LC-ωPBE-D3(BJ)/SMD//B3LYP-D4 gives Zr–O bond cleavage in ZrF3-OZr(OH)3 (a cluster model of ZrO2) by F⁻ in aqueous solution (3 further explicit waters, etchant at 1 mol/L, a path on which the metal first binds the new group) (remark: this method missed its lab check; the metal has fewer neighbors than in many solids, so may react far more easily than its film; the metal may hold too few waters; ωB97M-V's barriers on metals are below measured ones; forms with a further bridge, which can be much lower, were left out) a largest free energy barrier at 25 °C measured from the reactants or any preceding minimum of 69.9 kJ/mol and a common logarithm of the transition-state theory (TST) rate per bond per second in 1 molar etchant at 25 °C of 0.5.
ωB97M-V/C-PCM//B3LYP-D4 gives the aqueous cleavage of the Si-H bond of SiH-H on an edge of a ten-atom cage cut from silicon and capped with H, as on a (100) face (a cluster model of silicon) by HF2⁻ (3 further explicit waters, etchant at 1 mol/L, associative path) (remark: this method missed its lab check; a structure keeps a stray imaginary mode; the vibrations don't confirm a saddle; B3LYP-D4 and ωB97M-V disagree, so the saddle may be misplaced) a largest free energy barrier at 25 °C measured from the reactants or any preceding minimum of 103.8 kJ/mol and a common logarithm of the transition-state theory (TST) rate per bond per second in 1 molar etchant at 25 °C of -5.4.
r2SCAN-D4/SMD//B3LYP-D4 predicts that the aqueous cleavage of the Si-Si bond of Si(OSiH3)(SiH3)(OH)-SiH3 (a cluster model of silicon with oxygen) by OH⁻ (3 further explicit waters, etchant at 1 mol/L, associative path) (remark: this method missed its lab check) has a largest free energy barrier at 25 °C measured from the reactants or any preceding minimum of 46.1 kJ/mol and a common logarithm of the transition-state theory (TST) rate per bond per second in 1 molar etchant at 25 °C of 4.7.
DLPNO-CCSD(T)/CBS//B3LYP-D4 plus ωB97M-V/SMD solvation gives aqueous-phase HF attack cleaving the B–O linkage of a BF2-OSi(OH)3 cluster representing borosilicate glass (3 further explicit waters, etchant at 1 mol/L, associative path) (remark: this method missed its lab check; rough, as its top isn't a saddle) a largest free energy barrier at 25 °C measured from the reactants or any preceding minimum of 74.2 kJ/mol and a common logarithm of the transition-state theory (TST) rate per bond per second in 1 molar etchant at 25 °C of -0.2.
DLPNO-CCSD(T)/CBS//B3LYP-D4 plus ωB97M-V/SMD solvation predicts that the aqueous cleavage of the Si-Cl bond of Si(OH)3-Cl by OH⁻ (3 further explicit waters, etchant at 1 mol/L, direct path with no adduct) (remark: this method missed its lab check) has a largest free energy barrier at 25 °C measured from the reactants or any preceding minimum of 40.9 kJ/mol and a common logarithm of the transition-state theory (TST) rate per bond per second in 1 molar etchant at 25 °C of 5.6.
ωB97M-V/C-PCM//B3LYP-D4 predicts that the aqueous cleavage of the Si-O bond of Si(OCH3)2(CH2OC(O)(C(CH3)(=CH2)))-OCH3 by OH⁻ (3 further explicit waters, etchant at 1 mol/L, associative path) (remark: this method missed its lab check) has a largest free energy barrier at 25 °C measured from the reactants or any preceding minimum of 56.0 kJ/mol and a common logarithm of the transition-state theory (TST) rate per bond per second in 1 molar etchant at 25 °C of 3.0.
LC-ωPBE-D3(BJ)/SMD//B3LYP-D4 predicts that the splitting of Si(OH)3-OSi(OH)3 (model cluster for SiO2) at its Si–O bond by aqueous HF with two etchant molecules taking part (3 further explicit waters, etchant at 1 mol/L, its parts already together, an alternative to the lowest path found, associative path) (remark: this method missed its lab check) has a largest free energy barrier at 25 °C measured from the reactants or any preceding minimum of 55.4 kJ/mol.
r2SCAN-D4/SMD//B3LYP-D4 gives Si nitride Si-N bond cleavage by HF + H3O⁺ (SiF3-N(SiH3)2 cluster, water as solvent) (3 further explicit waters, etchant at 1 mol/L, its parts already together, associative path) (remark: this method missed its lab check; ωB97M-V's Si-N barriers are far below those from measured etch rates) a largest free energy barrier at 25 °C measured from the reactants or any preceding minimum of 47.1 kJ/mol and a log₁₀(k_TST/s⁻¹) per bond (25 °C, [preassociated etchant] = 1 M) of 4.5.
PBE0-D3(BJ)/SMD//B3LYP-D4 gives the aqueous cleavage of the Ge-Si bond of Ge(OSiH3)3-SiH3 (a cluster model of SiGe under its native oxide) by water (3 further explicit waters, in pure water, an alternative to the lowest path found, associative path) (remark: this method missed its lab check; ωB97M-V's barriers for Ge and SiGe are far above those from measured etch rates) a largest free energy barrier at 25 °C measured from the reactants or any preceding minimum of 178.4 kJ/mol.
r2SCAN-D4/SMD//B3LYP-D4 gives the reaction TaO(OH)2-OTaO(OH)2 + CH3COOH (aq, Ta-O cleavage, Ta2O5 cluster model) (3 further explicit waters, etchant at 1 mol/L, a path on which the metal first binds the new group) (remark: this method missed its lab check; the metal has fewer neighbors than in many solids, so may react far more easily than its film; the metal may hold too few waters; ωB97M-V's barriers on metals are below measured ones; forms with a further bridge, which can be much lower, were left out) a largest free energy barrier at 25 °C measured from the reactants or any preceding minimum of 73.0 kJ/mol and a common logarithm of the transition-state theory (TST) rate per bond per second in 1 molar etchant at 25 °C of 0.0.
ωB97M-V/C-PCM//B3LYP-D4 predicts that the HCl-induced splitting of the Si–N bond in a water-solvated silicon nitride cluster (Si(NH2)2(OH)-NHSiH3) (3 further explicit waters, etchant at 1 mol/L, its parts already together, associative path) (remark: this method missed its lab check; probably overstates the barrier, as another protonated group would leave first; ωB97M-V's Si-N barriers are far below those from measured etch rates) has a largest free energy barrier at 25 °C measured from the reactants or any preceding minimum of 108.7 kJ/mol and a log₁₀(k_TST/s⁻¹) per bond (25 °C, [preassociated etchant] = 1 M) of -6.2.
r2SCAN-D4/SMD//B3LYP-D4 gives the Si(OH)F2-OSiH3 + OH⁻ + N(CH3)4⁺ reaction (aqueous, Si-O cleavage, SiO2 cluster model) (3 further explicit waters, etchant at 1 mol/L, its parts already together, associative path) (remark: this method missed its lab check) a largest free energy barrier at 25 °C measured from the reactants or any preceding minimum of 49.5 kJ/mol and a log₁₀(k_TST/s⁻¹) per bond (25 °C, [preassociated etchant] = 1 M) of 4.1.
PBE0-D3(BJ)/SMD//B3LYP-D4 predicts that the aqueous cleavage of the Si-Ge bond of SiHF2-GeH3 (a cluster model of SiGe) by OH⁻ (3 further explicit waters, etchant at 1 mol/L, associative path) (remark: this method missed its lab check; rough, as its top isn't a saddle; ωB97M-V's barriers for Ge and SiGe are far above those from measured etch rates) has a largest free energy barrier at 25 °C measured from the reactants or any preceding minimum of 41.9 kJ/mol and a common logarithm of the transition-state theory (TST) rate per bond per second in 1 molar etchant at 25 °C of 5.4.
PBE0-D3(BJ)/SMD//B3LYP-D4 gives the hydrolytic cleavage of the Si-O bond in aqueous Si(OSiH3)(CH3)2-OSiH3 (a cluster representing a low-k OSG dielectric) (3 further explicit waters, in pure water, associative path) (remark: this method missed its lab check) a largest free energy barrier at 25 °C measured from the reactants or any preceding minimum of 127.3 kJ/mol and a log10(k_Eyring/s⁻¹) per bond at 25 °C in pure water of -9.5.
LC-ωPBE-D3(BJ)/SMD//B3LYP-D4 predicts that the HF-assisted Si(OH)3-N(SiH3)2 + H2O reaction (aqueous Si–N cleavage, silicon nitride cluster model) (3 further explicit waters, etchant at 1 mol/L, associative path) (remark: this method missed its lab check; ωB97M-V's Si-N barriers are far below those from measured etch rates) has a largest free energy barrier at 25 °C measured from the reactants or any preceding minimum of 84.6 kJ/mol and a common logarithm of the transition-state theory (TST) rate per bond per second in 1 molar etchant at 25 °C of -2.0.
ωB97M-V/C-PCM//B3LYP-D4 predicts that H3O⁺-promoted hydrolysis of the B-F bond of [B(OH)F2-F]⁻ in water (3 further explicit waters, etchant at 1 mol/L, dissociative path) (remark: this method missed its lab check; rough, as its top isn't a saddle) has a largest free energy barrier at 25 °C measured from the reactants or any preceding minimum of 60.9 kJ/mol and a common logarithm of the transition-state theory (TST) rate per bond per second in 1 molar etchant at 25 °C of 2.1.